When Hf2Ni2AlAs in I-42d (-1% uniaxial strain along [001]) is calculated with r2SCAN, the hole mass (harmonic mean over directions) is 0.593 m_e, the energy relative to the unstrained cell is 1.114 meV/atom and the uniaxial stress, positive in tension is -2.155 GPa. We ran SG4 on Bi2TeO6 in Cmce and found that its hole mass (harmonic mean over directions) is 2.698 m_e and its median energy of the optical transitions is 6.478 eV. When LiLaTe2 in R-3m is calculated with r2SCAN, the hole mass (harmonic mean over directions) is 0.694 m_e, the shear modulus (Hill average) is 16.00 GPa, the Young's modulus (Hill average) is 41.01 GPa, the elastic constant C11 is 60.92 GPa and the elastic constant C12 is 21.20 GPa. When Cd3Be2STe4 in Cm (+4.5% shear strain between [010] and [100]) is calculated with r2SCAN, the hole mass (harmonic mean over directions) is 0.320 m_e, the energy relative to the unstrained cell is 2.872 meV/atom and the shear stress is 0.740 GPa. We ran SCAN on fcc argon (at 3 GPa) (remark: doubtful) and found that its hole mass (harmonic mean over directions) is 1.831 m_e. We ran LAK on AgSbF4 in P4/mmm and found that its hole mass (harmonic mean over directions) is 1.650 m_e and its median energy of the optical transitions is 7.726 eV. When CB4Cl6O in R3m (at 1 GPa) is calculated with r²SCAN+D3(BJ)-ATM (remark: doubtful), the hole mass (harmonic mean over directions) is 5.765 m_e. When BaHSI in P63mc is calculated with PBEsol (remark: doubtful), the hole mass (harmonic mean over directions) is 2.612 m_e.